First-principles data

Ga3AlP4 (P-43m), substitutional niobium on the aluminum site, an ordered alloy
functional: HSE06
photoluminescence linewidth at 300 K for recombination of a conduction-band electron with the defect in charge state +1: 0.21 eV

InAl7N8 (Cm), Pb on Al's site, an ordered alloy, on the 2a site with 4 N neighbours at a mean 1.91 Å
functional: HSE06
remark: a charge may not be stable; this method missed its lab check on levels
emission FWHM at 300 K for hole capture in charge state 0: 0.59 eV

InAl3As4 (P-43m), Au on Al's site, an ordered alloy
functional: DD-RSH-CAM
emission FWHM at 300 K for hole capture in charge state -2: 0.23 eV

zinc-blende ZnS (F-43m), Ba on Zn's site
functional: HSE06
remark: a charge may not be stable
photoluminescence linewidth at 300 K for recombination of a conduction-band electron with the defect in charge state +1: 0.47 eV

luzonite Ga3AlAs4, substitutional chromium on the gallium site, an ordered alloy
functional: HSE06
remark: this method missed its lab check on levels
photoluminescence linewidth at 300 K for recombination of a conduction-band electron with the defect in charge state 0: 0.22 eV

Al4Sb3As (P-43m), substitutional carbon on the aluminum site, an ordered alloy
functional: DD-RSH-CAM
remark: this method missed its lab check on levels
emission FWHM at 300 K for hole capture in charge state 0: 0.22 eV

cristobalite-like germanium diselenide (I-42d), substitutional ruthenium on the germanium site
functional: HSE06
remark: a lower state may be missing
emission FWHM at 300 K for hole capture in charge state -1: 0.34 eV

monoclinic zirconia (P2_1/c), substitutional fluorine on the oxygen site, on the 4e site with 3 Zr + 1 O neighbours at a mean 2.21 Å
functional: HSE06
remark: this method missed its lab check on levels
emission FWHM at 300 K for hole capture in charge state 0: 0.61 eV